Compound  Symmetry  Functional  Remark  La2Pd2PAsO2–La2Pt2PAsO2 mixing energy (P4mm endmembers as reference) [meV/atom]
La4PdPt3P2As2O4  Fmm2  HSE06  doubtful: it includes the strain energy of another functional's geometry  -9.525